First-principles data

| formula | space group | case | theory | remark | surface energy per unit area [J/m^2] | experiment |
|---|---|---|---|---|---|---|
| Hf$_2$ZrC$_3$ | I4/mmm, #139 | (110) surface, 4.6-Å-thick slab | LDA | doubtful: it includes the strain energy of another functional's geometry | 2.3 | - |
| Rh$_5$Sn | Cmmm, #65 | (010) surface, 5.8-Å-thick slab | r2SCAN | - | 2.6 | - |
| IrPt$_8$ | I4/mmm, #139 | (100) surface, 8.3-Å-thick slab | vdW-DF-cx | doubtful: it includes the strain energy of another functional's geometry | 2.5 | - |
| SrPdF$_6$ | R$\bar{3}$m, #166 | (11$\bar{2}$0) surface, 7.3-Å-thick slab | optB88-vdW | doubtful: it includes the strain energy of another functional's geometry | 0.4 | - |
| Ra2PdO3 | Immm | (001) surface, 13.5 Å film | LDA | doubtful: it includes the strain energy of another functional's geometry | 0.5 | - |
| LaPtPdIn | P$\bar{6}$m2, #187 | (11$\bar{2}$0) surface, 11.5-Å-thick slab | optB88-vdW | doubtful: it includes the strain energy of another functional's geometry | 1.2 | - |
| Mg$_5$NiZn$_4$ | P4/mmm, #123 | (110) surface, 6.7-Å-thick slab | PET-OMat-S (machine-learned potential) | doubtful: the cells may differ in a second way, such as a distortion that only some of them made, so their differences needn't come from the stated change | 0.7 | - |
| ScNbO$_4$ | C2/c, #15 | (010) surface, 15.7-Å-thick slab | HISS | doubtful: it includes the strain energy of another functional's geometry | 1.2 | - |
| Ca$_6$Sn$_2$O | P$\bar{3}$m1, #164 | (10$\bar{1}$1) surface, 12.3-Å-thick slab | HSE06 | doubtful: it includes the strain energy of another functional's geometry | 0.8 | - |
| Cs2BaI4 | C2/m | (010) surface, 5.1 Å film | HSE06 | - | 0.1 | - |
| Ta4TiC5 | Immm | (010) surface, 8.8 Å film | PBEsol | - | 1.8 | - |
| alpha-cristobalite SiO$_2$ | P4$_1$2$_1$2, #92 | (001) surface, 8.8-Å-thick slab | HSE06 | - | 2.1 | SiO2 (amorphous): mean surface energy 0.27 J/m² (surface enthalpy) |
| Ti$_3$Se$_4$ | C2/m, #12 | (110) surface, 13.3-Å-thick slab | HISS | doubtful: it includes the strain energy of another functional's geometry | 0.6 | - |
| Sc$_2$ZnN | Cmcm, #63 | (001) surface, 6.6-Å-thick slab | r2SCAN | - | 1.5 | - |
| Pt$_2$Cu | Cmcm, #63 | (100) surface, 7.5-Å-thick slab | HSE06 | doubtful: it includes the strain energy of another functional's geometry | 1.8 | - |
| Cd$_3$ZnS$_3$Te | Cm, #8 | (010) surface, 4.1-Å-thick slab | r2SCAN+SOC | doubtful: it includes the strain energy of another functional's geometry | 0.3 | - |
| ScZrRuCo | F$\bar{4}$3m, #216 | (110) surface, 6.7-Å-thick slab | PBEsol | - | 2.2 | - |
| ordered Ba$_{0.75}$Sr$_{0.25}$ | P$\bar{6}$m2, #187 | (11$\bar{2}$0) surface, 4.3-Å-thick slab | PBEsol | - | 0.4 | - |
| TiNb2Mo | Fm-3m | (110) surface, 6.8 Å film | HSE06 | doubtful: it includes the strain energy of another functional's geometry | 2.3 | - |
| VMo$_2$ | C2/m, #12 | (001) surface, 4.4-Å-thick slab | r2SCAN+rVV10 | - | 3.3 | - |
| MgPt$_4$Pd$_4$ | I4/mmm, #139 | (110) surface, 11.8-Å-thick slab | r2SCAN | - | 1.9 | - |
| TiPdZn2 | F-43m | (110) surface, 10.8 Å film | PBEsol | - | 1.7 | - |
| Mg$_2$Ga$_2$Al$_3$ | C2/m, #12 | (100) surface, 9.4-Å-thick slab | r2SCAN | - | 0.7 | - |
| CaCu$_2$S$_2$ | P$\bar{3}$m1, #164 | (11$\bar{2}$0) surface, 3.8-Å-thick slab | LDA | doubtful: it includes the strain energy of another functional's geometry | 0.7 | - |